Calculated properties

Crystal; Case; Functional; Remark; Result
gas-phase reaction B(NiPr2)3 → B(NHiPr)(NiPr2)2 + propene; -; r2SCAN-D4//PBE0-D3(BJ); not checked against measurements; reaction enthalpy change, ΔH_rxn (298 K) 33.6 kJ/mol
N on O's site in amorphous In-Ga-Zn oxide (In:Ga:Zn = 1:2:1); at an O site originally bonded to Ga at 1.85 Å, Ga at 1.86 Å, In at 2.22 Å; DD-PBE0; "a learned potential made the glass; not checked against measurements, and a related check on crystals missed; a single hole may be bound too weakly; one site in one model; includes a lasting rearrangement of the glass"; effective correlation energy U 0.27 eV
bare copper(111); "HfCl4 adsorbed on a full inhibitor layer of hexanethiol (bound by HexSH → C6H13S* + ½ H2; 6.1 per nm²), less one molecule per cell,, 1.48 nm² surface unit cell"; optB88-vdW//r2SCAN+rVV10; not checked against measurements; energy change on adsorption of the intact molecule (negative if bound) -0.65 eV
a single Cu adatom on Ru(0001) with Ti in a quarter of its top layer; -; PBEsol; "the same calculation in r2SCAN+rVV10 missed its lab check on metal adatoms; the added element's arrangement is assumed"; adsorption energy relative to the free atom (negative = bound) -3.828 eV
alpha-GaN; V_Ga-Fe_Ga complex, charge -2, spin 3, about C1 symmetry, nucleus: Ga with 4 N at 1.92 to 1.96 Å, 5.54 Å from the atom with the most spin; HSE06; the isotropic part lacks core polarization; "isotropic hyperfine parameter a(⁶⁹Ga) -17.3 MHz; ⁶⁹Ga anisotropic hyperfine parameter b (A∥ = a + 2b) -0.13 MHz"
gas-phase electron-impact dissociative ionization SF3Br + e⁻ → F⁺ + SF2Br + 2e⁻; -; r2SCAN-D4//ωB97X-D3(BJ); not checked against measurements; E_th (thermochemical, 0 K) 21.17 eV
α-PbO2-structured TiO2 with 1 Ti replaced by Y and 1 O replaced by F in a cell of 8 formula units; most stable arrangement identified, cell fully relaxed at 0 GPa; r2SCAN+rVV10; "this method missed its lab check; the α-PbO2-type cell is partly reconstructed; these methods wrongly put other TiO2 phases below rutile; the α-PbO2-type cell's phonons weren't tested"; energy relative to rutile -43.9 meV per formula unit
CH2C adsorbed on O-precovered Ir(111) with 7.8 O atoms per nm²; 1.03 nm² surface supercell; rev-vdW-DF2; -; "net adsorbate charge (Bader partitioning of the electron density) -0.24 e; work-function difference between the surface with and without the adsorbate -0.35 eV; highest-frequency harmonic mode of the adsorbate 3093 cm⁻¹"